[r²SCAN+rVV10] bare bixbyite In2O3(111) slab, etch step ClF3(g) → ClF2 (on 1 In and 1 O) + F (on 2 In) (ClF3 breaking its Cl-F bond), 1.78 nm² slab model (remark: so low a frequency is only rough): transition-state imaginary frequency ν‡ (lower limit) = 124 cm^-1
[r²SCAN+rVV10] Si(111), with one H on each top Si atom, etch step (*Si)GeCl3 + HF(g) + H2O(g) → *SiH + GeCl3F(g) + H2O(g) (HF breaking the last Ge-Si back bond, with H2O as the proton's relay), 1.15 nm² cell: transition-state imaginary frequency ν‡ (lower limit) = 1123 cm^-1
[r²SCAN+rVV10] AlN(10-10) with each topmost Al capped by one OH and each topmost N by one H, etch step *Al + *NH + HCl(g) + H2O(g) → *Al-Cl + *NH-H + H2O(g) (HCl splitting its H-Cl bond over Al and NH, with H2O as the proton's relay), 0.93 nm² slab model (remark: the saddle covers only a later part of the step; the surface is metastable, as it has a lower form; so low a frequency is only rough): transition-state imaginary frequency ν‡ (lower limit) = 128 cm^-1
[r²SCAN+rVV10] α-cristobalite SiO2(101) with a single-silanol density of 4.9 nm⁻², reaction O-H* + Ge2H6 → O-GeH3* + GeH4 (first ligand exchange; GeH3 = germyl), lateral cell size 1.63 nm² (remark: so low a frequency is only rough): transition-state ν_imag (lower bound) = 180 cm^-1